ωB97M-V//r²SCAN+rVV10 gives the reaction Al* + 3 F* + 2 HCOOH(g) → Al vacancy + AlF(HCOO)2(g) + 2 HF(g) at a top Al atom (originally bonded to 5 F) on α-AlF3(11-20) (1.39 nm² cell) (remark: r2SCAN+rVV10 missed its lab check on which materials etch) an overall reaction energy per atom removed of 3.84 eV.
RPBE//r²SCAN+rVV10 gives the etch reaction SrF2(s) + NH3(g) → SrF(NH2)(g) + HF(g) of crystalline SrF₂ (space group Fm-3m) (remark: only r2SCAN+rVV10 has a lab check's verdict) an overall reaction energy per atom removed of 4.93 eV.
HSE06-D3(BJ)//r²SCAN+rVV10 predicts that the reaction Zr* + 4 F* + 3 Zn(C2H5)2(g) → Zr vacancy + ZrF(C2H5)3(g) + 3 ZnF(C2H5)(g) at a top Zr atom (originally bonded to 6 F) on (1̄11) surface of β-ZrF₄ (1.80 nm² cell) (remark: r2SCAN+rVV10 missed its lab check on which materials etch) has an overall reaction energy per atom removed of 6.04 eV.
HSE06-D3(BJ)//r²SCAN+rVV10 predicts that the reaction La* + 3 Cl* + HNMe2(g) → La vacancy + LaCl2(NMe2)(g) + HCl(g) at a top La atom (originally bonded to 8 Cl) on LaCl3(10-10) (1.96 nm² cell) (remark: r2SCAN+rVV10 missed its lab check on which materials etch) has an overall reaction energy per atom removed of 6.35 eV.